DFT results

PdNi5Se8 [F-43m, no. 216] by hybrid DFT (HSE06) -> theoretical band-gap energy 0.0 eV
BaSr2Zn, (110) film, about 8 Å thick (on the ordered crystal's own axes), with La for the outermost Ba by optB88-vdW -> theoretical band-gap energy 0.0 eV
Nb7Ru [I4/mmm, no. 139] by HSE12s -> theoretical band-gap energy 0.0 eV
Ti3Sb(101) surface [I4/mcm, no. 140], 4.6 Å thick layer by DFT (LDA) -> theoretical band-gap energy 0.0 eV [experimental value: bulk Ti3Sb (A15, Pm-3n): band gap = 0 eV (a metal, no gap)]